Simulation summary

| Formula | Case | Method | Remark | Ru 3d5/2 core-level binding energy relative to E$_F$ (calibrated against one experimental peak) [eV] | Ru 3d5/2 binding energy shift relative to the substrate peak [eV] | Initial-state part of BE(Ru 3d5/2) − BE(substrate Ru 3d5/2) [eV] | Ru 3d5/2 XPS shift due to final-state effects, measured from the substrate's own peak [eV] |
|---|---|---|---|---|---|---|---|
| bare Ru(0001) | surface Ru atom (bonded to 9 Ru, and to Si of the adsorbate; level with the adsorbate-free surface's top heavy atom) beside reacted SiH3 (split into SiH (on Ru) and 2 × H (on Ru)), coverage 0.99 per nm² | r2SCAN ΔSCF on r2SCAN+rVV10 geometries | its lab check passed, but had no case like this; other products may be lower | 279.59 | -0.41 | -0.40 | -0.01 |